First-principles data

PBEsol predicts that ZnCdTiSnO6 [R3] has an alloy formation enthalpy from the R3 parent compounds Cd2TiSnO6 and Zn2TiSnO6 of 2.898 meV per atom.